Calculated properties

At the r2SCAN+rVV10 with HSE06 band edges level, a native La interstitial (La<sub>i</sub>) in lanthanum yttrium telluride LaYTe<sub>3</sub> (#63) (remark: further charges may be stable) shows a (+3/+2) triple donor level above the valence band of 0.37 eV, a (+3/+2) triple donor level below the conduction band of 0.20 eV, a (+2/+1) double donor level above the valence band of 0.48 eV, a (+2/+1) double donor level below the conduction band of 0.09 eV, a (+1/0) donor level above the valence band of 0.55 eV and a donor ionization energy (+1/0) of 0.02 eV.
According to r2SCAN with HSE06 band edges, Ca vacancy in Ca4MgSi2N6 (Fddd) (site 16g at 0.12 0.12 0.47) (remark: further charges may be stable) has a number of unpaired electrons (q = -1) of 1 and a number of unpaired electrons (q = -2) of 0.00.
According to r2SCAN+rVV10, TaNbS4 (Pm) has a calculated monolayer band gap of 0.29 eV, a calculated minimum direct band gap of the monolayer of 0.36 eV and a calculated monolayer band gap with spin-orbit coupling of 0.23 eV.
At the r2SCAN level, the (010) surface of FePt<sub>2</sub> intermetallic (#63) (Pt-terminated, with Pt beneath and, on the other side, Fe-terminated, with Pt beneath) shows a surface energy averaged over both terminations of 2.12 J m-2 and an average isotropic surface stress (positive = tensile) of 2.7 N/m.
According to DD-RSH-CAM, a vacancy on the N sublattice (V<sub>N</sub>) in 2H-aluminum nitride has an emission FWHM at room temperature for electron capture in charge state +2 of 0.68 eV.
According to r2SCAN, the complex formed by a substitutional Sn impurity at the Si site and a substitutional N impurity at the O site (Sn<sub>Si</sub>–N<sub>O</sub>) in α-quartz silica (#154) has a complex binding energy for (N<sub>O</sub>-Sn<sub>Si</sub>)<sup>0</sup> from N<sub>O</sub><sup>0</sup> + Sn<sub>Si</sub><sup>0</sup> (positive = bound) of 0.30 eV.
According to r2SCAN with HSE06 band edges, a substitutional Mg impurity at the Cu site (Mg<sub>Cu</sub>) in delafossite copper gallium oxide (remark: further charges may be stable) has a (+1/0) donor level above the valence band of 2.38 eV and a donor ionization energy (+1/0) of 0.07 eV.
At the r2SCAN level, the complex formed by a substitutional Ti impurity at the Hf site and antisite Si on the Hf sublattice (Ti<sub>Hf</sub>–Si<sub>Hf</sub>) in hafnon (hafnium silicate) (remark: Si_Hf–Ti_Hf(-4) may not be converged) shows a complex binding energy for (Si<sub>Hf</sub>-Ti<sub>Hf</sub>)<sup>-4</sup> from Si<sub>Hf</sub><sup>-2</sup> + Ti<sub>Hf</sub><sup>-2</sup> (positive = bound) of -0.49 eV.
At the r2SCAN level, the (100) surface of Heusler Ni<sub>2</sub>ScSn (#225) (terminated by half a plane of Ni, with ScSn beneath) shows a specific surface energy of 1.8 J m-2.
At the r2SCAN with HSE06 band edges level, Co on Mg's site in Rb4Mg3H10 (Cmce) (site 4a at 0 0 0) (remark: further charges may be stable) shows a (+3/+1) transition level above the valence band of 0.66 eV, a (+3/+1) transition level below the conduction band of 3.80 eV, a (+1/0) donor level above the valence band of 3.25 eV, a donor ionization energy (+1/0) of 1.21 eV, an acceptor ionization energy (0/-1) of 3.70 eV and a (0/-1) acceptor level below the conduction band of 0.76 eV.
According to r2SCAN with HSE06 band edges, a substitutional Sc impurity at the Mg site (Sc<sub>Mg</sub>) in copper magnesium aluminum selenide CuMg<sub>2</sub>AlSe<sub>4</sub> (#121) (remark: further charges may be stable) has a spectral width of the emission at room temperature (h⁺ capture, initial q = 0) of 0.28 eV.
At the r2SCAN+U level, the (010) surface of MnO<sub>6</sub>SbV (#60) (terminated by 2 O, with Mn beneath) shows a site-projected magnetic moment of the outermost Mn atoms of 4.06 μB.